Cd4Hg2Se2TeS3 in C2 (4 GPa) was studied in GGA-PBEsol (remark: without LO-TO splitting), where its highest Γ-point phonon frequency equals 302 cm^-1.
Within HSE, WPt2Cu in P4/mmm (under biaxial strain of +0.75% in the (100) plane) (remark: without LO-TO splitting) is found to have a highest Γ-point phonon frequency of 205 cm^-1.
Within PET-MAD-S 1.6+D3(BJ) (machine-learned potential), In2Al2PAs3 in P-4m2 (biaxially strained by +2% in the (110) plane, cell otherwise fixed) (remark: without LO-TO splitting) is found to have a highest Γ-point phonon frequency of 370 cm^-1.
GaAl3BAs5 in R3m (under biaxial strain of +1.5% in the (0001) plane) was studied in GFN1-xTB (tight binding) (remark: without LO-TO splitting), where its highest Γ-point phonon frequency equals 598 cm^-1.